DFT results

compound & system & theory & remark & result \\
\hline
short-circuited TiC(111)/wz-GaN(0001)/TiC(111) heterostructure with each electrode terminated by its Ti plane & 8 cation planes thick, rock-salt TiC strained to fit the film, abrupt single-domain model & r2SCAN+rVV10 & not checked against measurements; a band edge is near the Fermi level in r2SCAN+rVV10, so carriers may spill into the film & out-of-plane zero-field polarization of the structure in the film's middle (counted from the layered hexagonal structure) 136.0 μC/cm²; electric displacement field in the film's middle 138.7 μC/cm² \\
wurtzite-phase GaN (0001) layer between two grounded Mo-terminated MoN (0001) contacts & 8 cation planes thick, NiAs-type MoN strained to fit the film, single domain & r2SCAN+rVV10 & not checked against measurements; an interface reacted; carriers spilled into the film in r2SCAN+rVV10, so barriers and fields reflect a pinned band edge, not the interface & out-of-plane zero-field polarization of the structure in the film's middle (counted from the layered hexagonal structure) 135.3 μC/cm²; electric displacement field in the film's middle 137.0 μC/cm² \\
ferroelectric o-phase (Pca21) Hf0.5Zr0.5O2 (001) layer between two grounded W (110) contacts & 8 cation planes thick, ordered alloy, bcc W strained to fit the film, single domain, polarization counted from cubic fluorite, with Si in place of all the outermost cations at its top interface, polarized toward the top interface & r2SCAN+rVV10 & not checked against measurements & out-of-plane zero-field polarization of the structure in the film's middle (counted from cubic fluorite) 52.5 μC/cm²; electric displacement field in the film's middle 51.7 μC/cm²; out-of-plane strain in the film's middle (relative to the bulk at the same in-plane lattice) 0.0 %; mean out-of-plane polar cation-anion offset in the bulk 0.29 Å \\
a shorted capacitor of wurtzite AlN (0001) between W(111) electrodes & 8 cation planes thick, bcc W strained to fit the film, abrupt single-domain model & r2SCAN+rVV10 & not checked against measurements & out-of-plane zero-field polarization of the structure in the film's middle (counted from the layered hexagonal structure) 134.4 μC/cm²; electric displacement field in the film's middle 133.9 μC/cm²; out-of-plane strain in the film's middle (relative to the bulk at the same in-plane lattice) -0.1 %; mean out-of-plane polar cation-anion offset in the bulk 0.59 Å \\
short-circuited SrRuO3/BaTiO3/SrRuO3 (001) capacitor with a tetragonal P4mm film and SrO-terminated electrodes & 21 cation planes thick, ending in TiO2, cubic perovskite SrRuO3 strained to fit the film, abrupt single-domain model & r2SCAN+rVV10 & not checked against measurements & out-of-plane zero-field polarization of the structure in the film's middle 25.0 μC/cm²; electric displacement field in the film's middle 23.9 μC/cm²; out-of-plane strain in the film's middle (relative to the bulk at the same in-plane lattice) -0.8 %; mean out-of-plane polar cation-anion offset in the bulk 0.14 Å \\
short-circuited TiN(111)/wz-Al0.67Sc0.33N(0001)/TiN(111) heterostructure with each electrode terminated by its Ti plane & 8 cation planes thick, ordered alloy with zigzag chains of the rarer cation, rock-salt TiN strained to fit the film, abrupt single-domain model, with 2/3 N added for each outermost cation at its top interface, polarized away from the top interface & r2SCAN+rVV10 & not checked against measurements; the electrode is strained by up to 5.6%; an electrode reconstructed & out-of-plane zero-field polarization of the structure in the film's middle (counted from the layered hexagonal structure) 106.9 μC/cm²; electric displacement field in the film's middle 106.4 μC/cm²; out-of-plane strain in the film's middle (relative to the bulk at the same in-plane lattice) 0.1 % \\
polar orthorhombic Hf0.5Zr0.5O2(001) thin film (space group Pca2_1) with copper (001) top and bottom electrodes shorted together & 8 cation planes thick, ordered alloy, fcc Cu strained to fit the film, abrupt single-domain model, polarization counted from cubic fluorite & r2SCAN+rVV10 & not checked against measurements & out-of-plane zero-field polarization of the structure in the film's middle (counted from cubic fluorite) 57.8 μC/cm²; electric displacement field in the film's middle 58.0 μC/cm²; out-of-plane strain in the film's middle (relative to the bulk at the same in-plane lattice) -0.2 %; mean out-of-plane polar cation-anion offset in the bulk 0.29 Å \\
Cr(110)/wz-GaN(0001)/Cr(110) heterostructure under short-circuit conditions & 8 cation planes thick, bcc Cr strained to fit the film, single domain & r2SCAN+rVV10 & not checked against measurements; an interface reacted; carriers spilled into the film in r2SCAN+rVV10, so barriers and fields reflect a pinned band edge, not the interface & out-of-plane zero-field polarization of the structure in the film's middle (counted from the layered hexagonal structure) 137.3 μC/cm² \\
a shorted capacitor of polar (Pca21) ZrO2 (001) between RhAl(110) electrodes & 8 cation planes thick, CsCl-type RhAl strained to fit the film, abrupt single-domain model, polarization counted from cubic fluorite & r2SCAN+rVV10 & not checked against measurements & out-of-plane zero-field polarization of the structure in the film's middle (counted from cubic fluorite) 60.2 μC/cm²; electric displacement field in the film's middle 60.8 μC/cm²; out-of-plane strain in the film's middle (relative to the bulk at the same in-plane lattice) -0.3 %; mean out-of-plane polar cation-anion offset in the bulk 0.29 Å \\
Pt(001)/wz-Al0.67Sc0.33N(0001)/Pt(001) heterostructure under short-circuit conditions & 8 cation planes thick, ordered alloy with zigzag chains of the rarer cation, fcc Pt strained to fit the film, abrupt single-domain model & r2SCAN+rVV10 & not checked against measurements; the electrode is strained by up to 5.8% & out-of-plane zero-field polarization of the structure in the film's middle (counted from the layered hexagonal structure) 105.3 μC/cm²; electric displacement field in the film's middle 105.9 μC/cm²; out-of-plane strain in the film's middle (relative to the bulk at the same in-plane lattice) 0.0 % \\
a shorted capacitor of wurtzite GaN (0001) between Rh(111) electrodes & 8 cation planes thick, fcc Rh strained to fit the film, abrupt single-domain model & r2SCAN+rVV10 & not checked against measurements & out-of-plane zero-field polarization of the structure in the film's middle (counted from the layered hexagonal structure) 134.3 μC/cm²; electric displacement field in the film's middle 134.7 μC/cm²; out-of-plane strain in the film's middle (relative to the bulk at the same in-plane lattice) 0.0 %; mean out-of-plane polar cation-anion offset in the bulk 0.64 Å \\
a shorted capacitor of wurtzite Al0.67Sc0.33N (0001) between Al(111) electrodes & 8 cation planes thick, ordered alloy with zigzag chains of the rarer cation, fcc Al strained to fit the film, abrupt single-domain model, with 2/3 N added for each outermost cation at its top interface, polarized away from the top interface & r2SCAN+rVV10 & not checked against measurements; an electrode reconstructed & out-of-plane zero-field polarization of the structure in the film's middle (counted from the layered hexagonal structure) 106.5 μC/cm²; electric displacement field in the film's middle 106.8 μC/cm²; out-of-plane strain in the film's middle (relative to the bulk at the same in-plane lattice) 0.1 % \\
ferroelectric o-phase (Pca21) Hf0.5Zr0.5O2 (111) layer between two grounded Ru (0001) contacts & 6 cation planes thick, ordered alloy, hcp Ru strained to fit the film, abrupt single-domain model, polarization counted from cubic fluorite, with 1 O removed for each outermost cation at its top interface, polarized away from the top interface & r2SCAN+rVV10 & not checked against measurements & out-of-plane zero-field polarization of the structure in the film's middle (counted from cubic fluorite) 37.5 μC/cm²; electric displacement field in the film's middle 38.9 μC/cm²; out-of-plane strain in the film's middle (relative to the bulk at the same in-plane lattice) -0.1 %; mean out-of-plane polar cation-anion offset in the bulk 0.17 Å \\
a shorted capacitor of tetragonal (P4mm) BaTiO3 (001) between Rh-ended RhAl(001) electrodes & 16 cation planes thick, ending in TiO2 below and BaO above, CsCl-type RhAl strained to fit the film, abrupt single-domain model, polarized toward the top interface, reached by spontaneous reversal from the opposite polarity & r2SCAN+rVV10 & not checked against measurements; the electrode is strained by up to 5.7% & out-of-plane zero-field polarization of the structure in the film's middle 35.4 μC/cm²; electric displacement field in the film's middle 35.6 μC/cm²; out-of-plane strain in the film's middle (relative to the bulk at the same in-plane lattice) 0.0 % \\
a shorted capacitor of wurtzite Al0.75Y0.25N (0001) between Cu(111) electrodes & 8 cation planes thick, ordered alloy with zigzag chains of the rarer cation, fcc Cu strained to fit the film, abrupt single-domain model & r2SCAN+rVV10 & not checked against measurements & out-of-plane zero-field polarization of the structure in the film's middle (counted from the layered hexagonal structure) 115.1 μC/cm²; electric displacement field in the film's middle 115.4 μC/cm²; out-of-plane strain in the film's middle (relative to the bulk at the same in-plane lattice) 0.1 %; mean out-of-plane polar cation-anion offset in the bulk 0.57 Å \\
metal-ferroelectric-metal stack of (001)-oriented P4mm PbTiO3 and Pt(001) electrodes at zero bias & 17 cation planes thick, ending in PbO, at -3% biaxial strain, fcc Pt strained to fit the film, abrupt single-domain model & r2SCAN+rVV10 & not checked against measurements & out-of-plane zero-field polarization of the structure in the film's middle 113.4 μC/cm²; electric displacement field in the film's middle 112.2 μC/cm²; out-of-plane strain in the film's middle (relative to the bulk at the same in-plane lattice) -0.8 %; mean out-of-plane polar cation-anion offset in the bulk 0.60 Å \\
ferroelectric Pca2_1 Hf0.5Zr0.5O2(001) film sandwiched between Ti-terminated TiN(111) electrodes under short-circuit conditions & 8 cation planes thick, ordered alloy, rock-salt TiN strained to fit the film, abrupt single-domain model, polarization counted from cubic fluorite, with 1/2 N added for each outermost cation at its top interface, polarized away from the top interface & r2SCAN+rVV10 & not checked against measurements; the film became distorted at an interface & out-of-plane zero-field polarization of the structure in the film's middle (counted from cubic fluorite) 46.7 μC/cm²; electric displacement field in the film's middle 45.0 μC/cm²; out-of-plane strain in the film's middle (relative to the bulk at the same in-plane lattice) 0.3 %; mean out-of-plane polar cation-anion offset in the bulk 0.29 Å \\
ferroelectric Pca2_1 ZrO2(001) film sandwiched between O-terminated RuO2(100) electrodes under short-circuit conditions & 8 cation planes thick, rutile RuO2 strained to fit the film, abrupt single-domain model, polarization counted from cubic fluorite, polarity named as it started & r2SCAN+rVV10 & not checked against measurements; the film's middle turned into the tetragonal phase; an electrode reconstructed & out-of-plane zero-field polarization of the structure in the film's middle (counted from cubic fluorite) 2.8 μC/cm²; out-of-plane strain in the film's middle (relative to the bulk at the same in-plane lattice) -0.1 % \\
short-circuited TaN(111)/wz-Zn0.67Mg0.33O(0001)/TaN(111) heterostructure with each electrode terminated by its N plane & 8 cation planes thick, ordered alloy with zigzag chains of the rarer cation, rock-salt TaN strained to fit the film, abrupt single-domain model & r2SCAN+rVV10 & not checked against measurements; an electrode reconstructed; carriers spilled into the film in r2SCAN+rVV10, so barriers and fields reflect a pinned band edge, not the interface & out-of-plane zero-field polarization of the structure in the film's middle (counted from the layered hexagonal structure) 83.9 μC/cm² \\
ferroelectric o-phase (Pca21) Hf0.5Zr0.5O2 (001) layer between two grounded Mo (110) contacts & 8 cation planes thick, ordered alloy, bcc Mo strained to fit the film, abrupt single-domain model, polarization counted from cubic fluorite, with 1/2 N added for each outermost cation at its top interface, polarized toward the top interface & r2SCAN+rVV10 & not checked against measurements & out-of-plane zero-field polarization of the structure in the film's middle (counted from cubic fluorite) 55.3 μC/cm²; electric displacement field in the film's middle 55.1 μC/cm²; out-of-plane strain in the film's middle (relative to the bulk at the same in-plane lattice) -0.1 %; mean out-of-plane polar cation-anion offset in the bulk 0.29 Å \\
(001)-oriented ferroelectric KNbO3 film (P4mm) sandwiched between short-circuited iridium-terminated IrAl(001) electrodes & 17 cation planes thick, ending in KO, CsCl-type IrAl strained to fit the film, abrupt single-domain model & r2SCAN+rVV10 & not checked against measurements; the electrode is strained by up to 6.1%; carriers spilled into the film in r2SCAN+rVV10, so barriers and fields reflect a pinned band edge, not the interface & out-of-plane zero-field polarization of the structure in the film's middle 27.8 μC/cm² \\
SrMoO3(001)/wz-AlN(0001)/SrMoO3(001) heterostructure in short circuit with MoO2 electrode termination at both interfaces & 8 cation planes thick, cubic perovskite SrMoO3 strained to fit the film, single domain & r2SCAN+rVV10 & not checked against measurements; an electrode reconstructed; an interface reacted & out-of-plane zero-field polarization of the structure in the film's middle (counted from the layered hexagonal structure) 131.2 μC/cm²; out-of-plane strain in the film's middle (relative to the bulk at the same in-plane lattice) -0.4 % \\
short-circuited CoSi2(111)/wz-GaN(0001)/CoSi2(111) heterostructure with each electrode terminated by its Si plane & 8 cation planes thick, fluorite-type CoSi2 strained to fit the film, abrupt single-domain model & r2SCAN+rVV10 & not checked against measurements; an electrode reconstructed; a band edge is near the Fermi level in r2SCAN+rVV10, so carriers may spill into the film & out-of-plane zero-field polarization of the structure in the film's middle (counted from the layered hexagonal structure) 136.1 μC/cm²; electric displacement field in the film's middle 138.7 μC/cm² \\
ferroelectric Pca2_1 HfO2(111) film sandwiched between W-terminated WN(0001) electrodes under short-circuit conditions & 6 cation planes thick, NiAs-type WN strained to fit the film, abrupt single-domain model, polarization counted from cubic fluorite & r2SCAN+rVV10 & not checked against measurements; the electrode is strained by up to 5.0% & out-of-plane zero-field polarization of the structure in the film's middle (counted from cubic fluorite) 38.9 μC/cm²; electric displacement field in the film's middle 41.1 μC/cm²; out-of-plane strain in the film's middle (relative to the bulk at the same in-plane lattice) -0.1 % \\
wurtzite-phase GaN (0001) layer between two grounded W-terminated WN (0001) contacts & 8 cation planes thick, NiAs-type WN strained to fit the film, single domain & r2SCAN+rVV10 & not checked against measurements; an interface reacted; carriers spilled into the film in r2SCAN+rVV10, so barriers and fields reflect a pinned band edge, not the interface & out-of-plane zero-field polarization of the structure in the film's middle (counted from the layered hexagonal structure) 135.5 μC/cm²; electric displacement field in the film's middle 137.4 μC/cm² \\
a shorted capacitor of wurtzite Al0.67Sc0.33N (0001) between Mo(110) electrodes & 6 cation planes thick, ordered alloy with zigzag chains of the rarer cation, bcc Mo strained to fit the film, abrupt single-domain model & r2SCAN+rVV10 & not checked against measurements; the film is so thin that its interfaces distort its middle & out-of-plane zero-field polarization of the structure in the film's middle (counted from the layered hexagonal structure) 109.4 μC/cm²; electric displacement field in the film's middle 111.5 μC/cm²; out-of-plane strain in the film's middle (relative to the bulk at the same in-plane lattice) 0.5 % \\
shorted capacitor of monoclinic (P21/c) HfO2 (001) between Si-ended CoSi2(001) electrodes & 8 cation planes thick, clamped to the polar phase's lattice, twofold axis a along the polar phase's long axis, fluorite-type CoSi2 strained to fit the film, abrupt single-domain model & r2SCAN+rVV10 & not checked against measurements; the electrode is strained by up to 5.6% & out-of-plane zero-field polarization of the structure in the film's middle (counted from cubic fluorite) 0.0 μC/cm²; electric displacement field in the film's middle 0.0 μC/cm²; out-of-plane strain in the film's middle (relative to the bulk at the same in-plane lattice) 1.0 % \\
ferroelectric Pca2_1 HfO2(001) film sandwiched between Ta-terminated TaN(111) electrodes under short-circuit conditions & 8 cation planes thick, rock-salt TaN strained to fit the film, abrupt single-domain model, polarization counted from cubic fluorite & r2SCAN+rVV10 & not checked against measurements; an electrode reconstructed & out-of-plane zero-field polarization of the structure in the film's middle (counted from cubic fluorite) 60.8 μC/cm²; electric displacement field in the film's middle 62.5 μC/cm²; out-of-plane strain in the film's middle (relative to the bulk at the same in-plane lattice) -0.3 % \\
ferroelectric Pca2_1 HfO2(001) film sandwiched between Ti-terminated TiN(111) electrodes under short-circuit conditions & 4 cation planes thick, rock-salt TiN strained to fit the film, abrupt single-domain model, polarization counted from cubic fluorite & r2SCAN+rVV10 & not checked against measurements; rough, as the film has no bulk-like middle & out-of-plane zero-field polarization of the structure in the film's middle (counted from cubic fluorite) 55.9 μC/cm²; out-of-plane strain in the film's middle (relative to the bulk at the same in-plane lattice) 0.0 % \\
a shorted capacitor of tetragonal (P4mm) KNbO3 (001) between SrO-ended SrRuO3(001) electrodes & 17 cation planes thick, ending in NbO2, cubic perovskite SrRuO3 strained to fit the film, abrupt single-domain model & r2SCAN+rVV10 & not checked against measurements; carriers spilled into the film in r2SCAN+rVV10, so barriers and fields reflect a pinned band edge, not the interface & out-of-plane zero-field polarization of the structure in the film's middle 26.9 μC/cm²; electric displacement field in the film's middle 26.0 μC/cm² \\
metal-ferroelectric-metal stack of (001)-oriented P4mm KNbO3 and Al(001) electrodes at zero bias & 16 cation planes thick, ending in NbO2 below and KO above, fcc Al strained to fit the film, abrupt single-domain model, polarized away from the top interface & r2SCAN+rVV10 & not checked against measurements; an electrode reconstructed; carriers spilled into the film in r2SCAN+rVV10, so barriers and fields reflect a pinned band edge, not the interface & out-of-plane zero-field polarization of the structure in the film's middle 28.3 μC/cm² \\
polar orthorhombic Hf0.5Zr0.5O2(111) thin film (space group Pca2_1) with iridium (111) top and bottom electrodes shorted together & 4 cation planes thick, ordered alloy, fcc Ir strained to fit the film, abrupt single-domain model, polarization counted from cubic fluorite & r2SCAN+rVV10 & not checked against measurements; rough, as the film has no bulk-like middle & out-of-plane zero-field polarization of the structure in the film's middle (counted from cubic fluorite) 34.6 μC/cm²; out-of-plane strain in the film's middle (relative to the bulk at the same in-plane lattice) 0.2 % \\